Simulation summary

DFT-r2SCAN run on CaAlTaO5 in C2/c finished: net spin moment = 0.0 μ_B/atom
r2SCAN+DMFT on the frontier bands at 600 K, paramagnetic run on KMoO3 in No. 221, bands: r2scan, kelvin: 600 finished: band gap in the paramagnetic state (frontier-band DMFT) = 0.0 eV, m*/m_band (DMFT on the frontier bands) = 1.3